Calculated properties

| formula | case | functional | remark | equilibrium length of the newly formed C-Hf bond in the optimized product structure [Å] |
|---|---|---|---|---|
| HfF<sub>4</sub> in amorphous form | ligand transfer F* + Zn(CH3)2 → CH3* + ZnF(CH3), which hands CH3 to a top Hf atom (originally bonded to 6 F), 1.39 nm^2 surface supercell | r²SCAN+rVV10 | one site of one small amorphous model | 2.17 |